{"compound": "Ga4CdZnO8", "space_group": "C2/m", "system": "+3.6% shear strain between [001] and [010]", "method": "r²SCAN+D3(BJ)-ATM", "energy difference ΔE with respect to the unstrained lattice [meV/atom]": 2.387, "shearing stress [GPa]": 1.973}